First-principles data

Calculations on Sr2InNbN4 [C2/m, monoclinic] with PBE0@PBE yield a computed min. direct gap of 2.723 eV.
With GGA-PBE, we obtain for Mg3Zn2O5 [R-3m, rhombohedral] a me* of 0.32 m₀.